We ran PET-OMAD-S (machine-learned potential) on Nb4AsP3 (space group C2) (+1.5% biaxial strain in the (001) plane) and found that its elastic strain energy is 8.164 meV atom⁻¹ and its average of the two in-plane principal stresses (tension taken as positive) is 5.275 GPa.
When AuSn2 (space group Pbca, no. 61) (biaxially strained by +0.75% in the (001) plane) is calculated with PET-MAD-S 1.6 (machine-learned potential), the elastic strain energy is 0.592 meV atom⁻¹ and the average of the two in-plane principal stresses (tension taken as positive) is 0.517 GPa.
We ran LDA on a 2D sheet of Nb4Te3SSe4 (+1.6% uniaxial strain along the shortest lattice vector) and found that its elastic strain energy is 1.551 meV atom⁻¹ and its uniaxial stress (tension positive) is 1.204 N/m.
When GaAl2As3 (space group P3m1, no. 156) (biaxially strained by -2.4% in the (0001) plane) is calculated with PET-MAD-S 1.6+D3(BJ) (machine-learned potential), the elastic strain energy is 13.30 meV atom⁻¹ and the average of the two in-plane principal stresses (tension taken as positive) is -4.074 GPa.
We ran PBEsol on Pb2TiSnO6 (space group Pmm2) (+5.4% shear strain between [010] and [001]) and found that its elastic strain energy is 5.846 meV atom⁻¹ and its shearing stress is 3.142 GPa.
When Fe3PtPd4Ni4 (space group Pmm2) (+0.75% shear strain between [100] and [010]) is calculated with MACE-MPA-0 (machine-learned potential), the elastic strain energy is 0.254 meV atom⁻¹ and the shearing stress is 0.819 GPa.
We ran PBE+D3 on GePb5C5Sn (space group Cm, no. 8) (biaxially strained by +2% in the (001) plane) and found that its elastic strain energy is 8.755 meV atom⁻¹ and its average of the two in-plane principal stresses (tension taken as positive) is 3.157 GPa.
When CdZnS2 (space group P-4m2, no. 115) (-3% uniaxial deformation along [100]) is calculated with PBE, the elastic strain energy is 4.661 meV atom⁻¹ and the longitudinal stress in uniaxial tension (+) or compression (−) is -2.046 GPa.
When Ti4GeSi7 (space group C2, no. 5) (+3% uniaxial deformation along [001]) is calculated with PBEsol, the elastic strain energy is 10.56 meV atom⁻¹ and the longitudinal stress in uniaxial tension (+) or compression (−) is 8.028 GPa.
When NaMgAs (space group P4/nmm, no. 129) (-1.5% uniaxial deformation along [100]) is calculated with r2SCAN, the elastic strain energy is 1.289 meV atom⁻¹ and the longitudinal stress in uniaxial tension (+) or compression (−) is -1.218 GPa.
When HfZr3O8 (space group Amm2, no. 38) (under uniaxial strain of +2.25% in the [010] direction, other dimensions fixed) is calculated with PBE, the elastic strain energy is 5.666 meV atom⁻¹ and the longitudinal stress in uniaxial tension (+) or compression (−) is 7.122 GPa.
When Pb7Bi4Se13 (space group C2/m, no. 12) (-1% uniaxial deformation along [100]) is calculated with PET-OMAD-S (machine-learned potential), the elastic strain energy is 0.300 meV atom⁻¹ and the longitudinal stress in uniaxial tension (+) or compression (−) is -0.333 GPa.
We ran PW91 on cubic LAO (-1.6% uniaxial deformation along [111]) and found that its elastic strain energy is 3.325 meV atom⁻¹ and its longitudinal stress in uniaxial tension (+) or compression (−) is -5.988 GPa.
When alpha-Sn (space group Fd-3m) (+0.5% biaxial strain in the (001) plane) is calculated with GFN1-xTB (tight binding), the elastic strain energy is 0.343 meV atom⁻¹ and the average of the two in-plane principal stresses (tension taken as positive) is 0.292 GPa.
We ran PET-OMat-S (machine-learned potential) on PbSi4C5 (space group R3m, no. 160) (+1% uniaxial deformation along [0001]) and found that its elastic strain energy is 1.496 meV atom⁻¹ and its longitudinal stress in uniaxial tension (+) or compression (−) is 3.996 GPa.
We ran LDA on rock-salt scandium nitride (space group Fm-3m, no. 225) (biaxially strained by +3% in the (001) plane) and found that its elastic strain energy is 27.43 meV atom⁻¹ and its average of the two in-plane principal stresses (tension taken as positive) is 12.58 GPa.
When filled skutterudite LaRu4P12 (under uniaxial strain of +1% in the [001] direction, other dimensions fixed) is calculated with PET-MAD-S 1.6 (machine-learned potential), the elastic strain energy is 1.320 meV atom⁻¹ and the longitudinal stress in uniaxial tension (+) or compression (−) is 2.688 GPa.
When Mg4SiGe (space group P4/mmm, no. 123) (-1.5% uniaxial deformation along [100]) is calculated with r2SCAN+D3(BJ), the elastic strain energy is 1.842 meV atom⁻¹ and the longitudinal stress in uniaxial tension (+) or compression (−) is -1.895 GPa.
We ran vdW-DF-cx on InGaPSb (space group Pmm2, no. 25) (biaxially strained by +2.4% in the (100) plane) and found that its elastic strain energy is 11.19 meV atom⁻¹ and its average of the two in-plane principal stresses (tension taken as positive) is 2.634 GPa.
When Mg2ZnO3 (space group P-3m1) (-1% uniaxial strain along [0001]) is calculated with rigid-ion Morse (force field), the elastic strain energy is 0.802 meV atom⁻¹ and the longitudinal stress in uniaxial tension (+) or compression (−) is -2.732 GPa.
When AlCu (space group P-6m2) (+2% uniaxial strain along [1-100], other dimensions held) is calculated with EAM (force field), the elastic strain energy is 3.412 meV atom⁻¹ and the longitudinal stress in uniaxial tension (+) or compression (−) is 4.024 GPa.
We ran PBEsol on Pb2SeTe (space group P4mm, no. 99) (under uniaxial strain of +1% in the [001] direction, other dimensions fixed) and found that its elastic strain energy is 0.688 meV atom⁻¹ and its longitudinal stress in uniaxial tension (+) or compression (−) is 0.740 GPa.
We ran PET-OMat-S (machine-learned potential) on Sr2VNbO6 (space group P4/mmm, no. 123) (biaxially strained by -2.25% in the (001) plane) and found that its elastic strain energy is 14.32 meV atom⁻¹ and its average of the two in-plane principal stresses (tension taken as positive) is -8.045 GPa.
We ran SevenNet-l3i5 (machine-learned potential) on cubic KTO (biaxially strained by +1% in the (001) plane) and found that its elastic strain energy is 3.619 meV atom⁻¹ and its average of the two in-plane principal stresses (tension taken as positive) is 4.332 GPa.